| crystal | symmetry | system | theory | remark | result |
|---|---|---|---|---|---|
| Al(Me-amd)(C₂H₅) adsorbed on Al/Ni-terminated NiAl(110) | - | Me-amd: N,N'-dimethylacetamidinate | rev-vdW-DF2 | this method missed its lab check | energy of formation from Al(s), CH₄(g), NH₃(g) and H₂(g) 3.18 eV |
| gas-phase dissociation InH2(NMe2)⁺ → InH2 + NMe2⁺ | - | - | ωB97M-V//ωB97X-D3(BJ) | not checked against measurements; a ground state's spin is unsure; the ion is taken intact, though it has a lower isomer | energy of dissociation at 0 K 4.16 eV |
| indium gallium zinc oxide (InGaZnO₄) | P2/m | silicon–oxygen complex (Si_Ga–Oᵢ), Ga and Zn in ordered rows, defect charge -1, O site: O–Ga 1.89–1.90 Å (×2), O–Zn 1.99–2.34 Å (×2) | r2SCAN meta-GGA | such values missed their lab check | initial-state chemical shift of the oxygen 1s binding energy for one atom 1.1 Å from the centre of the defect, referenced to the perfect lattice -1.27 eV; initial-state chemical shift of the oxygen 1s binding energy for one atom 1.3 Å from the centre of the defect, referenced to the perfect lattice -1.63 eV; initial-state chemical shift of the oxygen 1s binding energy for one atom 2.3 Å from the centre of the defect, referenced to the perfect lattice 0.01 eV; initial-state chemical shift of the oxygen 1s binding energy for one atom 2.4 Å from the centre of the defect, referenced to the perfect lattice -0.75 eV; initial-state chemical shift of the oxygen 1s binding energy for one atom 2.6 Å from the centre of the defect, referenced to the perfect lattice -0.59 eV; initial-state ΔE_B(O 1s), defective minus perfect crystal, for a single atom 3.0 Å from the defect centre (lower signed value of 2 site types there) -0.87 eV |
| TiO₂ in the rutile structure with La on 1 of the Ti sites and F on 1 of the O sites in 16 formula units | - | energetically most favorable arrangement found, stress-free monoclinic cell (Cm), referred to ideal rutile axes with a ≤ b | DFT-LDA | not checked against measurements; the rutile cell is partly reconstructed; the rutile cell can't hold a distortion that may lower it; undoped rutile TiO2 comes out much too soft; includes local shifts around the defects | mean polar off-centring of titanium along the a axis 0.039 Å; average b-axis polar displacement of titanium atoms 0.012 Å; average polar shift of Ti in the c direction 0.000 Å |
| bare Cu(111) | - | AlCl3 adsorbed on a full inhibitor layer of butanethiol (bound by BuSH → C4H9S* + ½ H2; 6.1 per nm²), less one molecule per cell,, 1.48 nm² cell, gas at 10 Pa | transition-state theory on r2SCAN+rVV10 | not checked against measurements; the adsorbed precursor has a lower state, perhaps behind a barrier; with estimated vibrations | log10 of the equilibrium fractional coverage by the intact molecule at 250 °C, ignoring reactions -7.3 |
| Si(111) with one H bonded to every outermost Si atom | - | etch step (*Si)3SiF + HCl(g) → (*Si)2SiClF + *SiH (HCl breaking the Si-Si back bond), surface unit cell of 1.15 nm² | ωB97M-V//r2SCAN+rVV10 with a CCSD(T) cluster correction | not checked against measurements | initial-state adsorption energy E_ads (negative values indicate binding) -0.21 eV; E(product) − E(separated reactants) -0.14 eV |
| anatase (titanium(IV) oxide) | - | copper-on-titanium substitution, charge 0, spin 3/2, about C2v symmetry, nucleus: O with 2 Ti at 1.90 to 1.94 Å and 1 Cu at 1.99 Å, 1.99 Å from the atom with the most spin, mean of 2 alike | DD-PBE0 on HSE06 geometries | a lower, rearranged state exists | ¹⁷O isotropic hyperfine coupling constant -20.5 MHz; axial component of the ¹⁷O hyperfine tensor, (A∥ − A_iso)/2 -6.68 MHz; ¹⁷O quadrupole coupling constant -3.84 MHz; N↑ − N↓ in the atom's Voronoi cell 0.130 electrons |
| the gas-phase dissociative ionization e⁻ + PGMEA → CH3OCH2CHCH3⁺ (rearranged) + OAc + 2 e⁻ | - | parent molecule: 1-methoxy-2-propyl acetate | PBE0-D3(BJ)//ωB97X-D3(BJ) | - | E_th (thermochemical, 0 K) 9.58 eV |
| inward diffusion of F at the Al/Rh-terminated RhAl(110) surface | - | 1.3 F atoms/nm², from its most stable site on the surface to that 2.15 to 4.3 Å deep | BEEF-vdW + harmonic transition-state theory on rescaled rev-vdW-DF2 geometries and vibrations | not checked against measurements; has an imaginary mode, so a lower structure may lie near | log₁₀[k(200 °C)/s⁻¹] -41.7; log₁₀[k(300 °C)/s⁻¹] -32.4; log₁₀[k(400 °C)/s⁻¹] -25.9 |
| one Sb atom on free-standing monolayer 1H-MoS2 with O in place of one S of the upper face | - | where it lands from above | r2SCAN+rVV10 | - | q_Bader(Sb) 0.17 e; local magnetic moment on the Sb atom from Hirshfeld partitioning 2.56 μ_B; N↑ − N↓ 3 μ_B; closest Sb–O distance 2.89 Å |
| gas-phase reaction Mo(CO)5 + Si(OH)(OSiH3)3 → MoH(OSi(OSiH3)3)(CO)5 | - | second reactant: a molecular model of a lone silanol; surface modeled: silica | ωB97X-D3(BJ) | - | Hirshfeld charge of Mo in the first reactant 0.27 e; r(H-O) for the reacting bond of reactant 2 0.96 Å; Mayer bond order (MBO) of the reactive H–O bond in the second reactant 0.93 |
| tetragonal zirconium(IV) oxide | - | silicon interstitial defect, under the most favourable growth conditions for the dopant, Δμ_Si = -0.1 eV relative to the elemental phase | r2SCAN with HSE06 band edges | a lower state may be missing; not checked against measurements | formation energy E_f of the defect with charge +3 for a Fermi level at the top of the valence band -7.02 eV; formation energy E_f of the defect with charge +2 for a Fermi level at the top of the valence band -2.71 eV; formation energy E_f of the defect with charge +1 for a Fermi level at the top of the valence band 1.89 eV |